formula	case	functional	remark	result
amorphous In-Ga-Zn oxide (In:Ga:Zn = 3:2:1)	In atom (neighbours O at 2.09, 2.12, 2.21, 2.33 and 2.45 Å; H at 1.85 Å; nearest metal Zn at 3.10 Å; 1.85 Å from the defect) at interstitial H (charge -1; as H on metal; nearest metals In at 1.9 Å, In at 1.9 Å, Zn at 2.3 Å, In at 2.7 Å and Ga at 3.3 Å)	HSE06 on r2SCAN geometries	such values missed their lab check, which had only other elements; a learned potential made the glass; usually not the lowest form at this charge	¹¹⁵In nuclear quadrupole coupling constant (C_Q) -314 MHz; asymmetry parameter η of the electric field gradient tensor 0.25
amorphous multicomponent oxide with In, Ga and Zn cations in a mole ratio of 3:1:1	In atom (bonded to 6 O at 2.07 to 2.53 Å), quenched sample no. 6, free of defects	r2SCAN with semicore states	such values missed their lab check, which had only other elements; a learned potential made the glass	¹¹⁵In nuclear quadrupole coupling constant (C_Q) -259 MHz
amorphous oxide of In and Zn in the atomic ratio 2:1	In atom (bonded to 5 O; to 4 O without the defect; 2.87 Å from the defect) at interstitial H (charge +1; as a hydroxyl; nearest metals In at 2.6 Å, In at 2.7 Å, In at 2.8 Å, In at 2.9 Å and In at 3.0 Å)	LAK on r2SCAN geometries	such values missed their lab check, which had only other elements; a learned potential made the glass	¹¹⁵In nuclear quadrupole coupling constant (C_Q) 197 MHz
amorphous In-Ga oxide (In:Ga = 3:1)	In atom (neighbours O at 2.08, 2.09, 2.13, 2.21, 2.21 and 2.64 Å; nearest metal Ga at 3.25 Å; 2.59 Å from the defect) at interstitial H (charge +1; as a hydroxyl; nearest metals Ga at 2.2 Å, In at 2.6 Å, In at 2.6 Å, In at 2.7 Å and In at 2.7 Å)	LAK on r2SCAN geometries	such values missed their lab check, which had only other elements; a learned potential made the glass	¹¹⁵In nuclear quadrupole coupling constant (C_Q) -134 MHz; asymmetry parameter η of the electric field gradient tensor 0.53
amorphous oxide of In and Zn in the atomic ratio 5:1	In atom (bonded to 5 O at 2.11 to 2.20 Å), quenched sample no. 3, free of defects	r2SCAN with semicore states	such values missed their lab check, which had only other elements; a learned potential made the glass	¹¹⁵In nuclear quadrupole coupling constant (C_Q) 152 MHz
amorphous In-Ga oxide (In:Ga = 2:1)	In atom (bonded to 5 O and 1 H; to 5 O without the defect; 2.28 Å from the defect) at interstitial H (charge -1; as H on metal; nearest metals In at 1.9 Å, In at 2.0 Å, In at 2.3 Å, Ga at 3.2 Å and In at 3.3 Å)	HSE06 on r2SCAN geometries	such values missed their lab check, which had only other elements; a learned potential made the glass; usually not the lowest form at this charge	¹¹⁵In nuclear quadrupole coupling constant (C_Q) 357 MHz
amorphous multicomponent oxide with In, Ga and Zn cations in a mole ratio of 10:1:1	In atom (bonded to 6 O; to 5 O without the defect; 2.63 Å from the defect) at interstitial H (charge -1; as a hydroxyl; nearest metals In at 2.5 Å, In at 2.6 Å, In at 2.7 Å, In at 2.7 Å and In at 3.0 Å)	LAK on r2SCAN geometries	such values missed their lab check, which had only other elements; a learned potential made the glass; it may ionize in a larger cell; metals trap two of the electrons, and in HSE06 such forms are almost never as stable as charge +1; includes a lasting rearrangement of the glass	¹¹⁵In nuclear quadrupole coupling constant (C_Q) -127 MHz
In2O3 (amorphous)	In atom (bonded to 4 O at 2.00 to 2.12 Å), quenched sample no. 7, free of defects	r2SCAN with semicore states	such values missed their lab check, which had only other elements; a learned potential made the glass	¹¹⁵In nuclear quadrupole coupling constant (C_Q) -220 MHz
amorphous oxide of In and Ga in the atomic ratio 1:1	In atom (neighbours O at 2.00, 2.03, 2.06 and 2.09 Å; nearest metal Ga at 3.23 Å; 2.26 Å from the defect) at an O vacancy (charge +2; the missing O was bonded to 3 In and 1 Ga; nearest metals In at 2.3 Å, Ga at 2.4 Å, In at 2.6 Å, In at 2.8 Å and In at 3.8 Å)	HSE06 on r2SCAN geometries	such values missed their lab check, which had only other elements; a learned potential made the glass	¹¹⁵In nuclear quadrupole coupling constant (C_Q) -258 MHz; asymmetry parameter η of the electric field gradient tensor 0.85
amorphous multicomponent oxide with In, Ga and Zn cations in a mole ratio of 2:3:1	In atom (bonded to 5 O and 1 H; to 6 O without the defect; 2.17 Å from the defect) at interstitial H (charge -1; as H on metal; nearest metals Zn at 1.7 Å, Ga at 2.0 Å, In at 2.2 Å, In at 2.3 Å and Zn at 2.9 Å)	LAK on r2SCAN geometries	such values missed their lab check, which had only other elements; a learned potential made the glass; usually not the lowest form at this charge	¹¹⁵In nuclear quadrupole coupling constant (C_Q) -274 MHz
amorphous multicomponent oxide with In, Ga and Zn cations in a mole ratio of 5:1:6	In atom (bonded to 6 O at 2.09 to 2.32 Å), quenched sample no. 6, free of defects	LAK on r2SCAN geometries	such values missed their lab check, which had only other elements; a learned potential made the glass	¹¹⁵In nuclear quadrupole coupling constant (C_Q) -152 MHz